First-principles data

hybrid DFT (HSE06) gives Cu2ZnSiSe2S2 (Fmm2) a theoretical lowest direct bandgap of 1.99 eV and a theoretical E_gap with SO coupling of 1.98 eV.

hybrid DFT (HSE06) predicts that K3CdNp2O9 (P-3m1) has a theoretical lowest direct bandgap of 2.21 eV.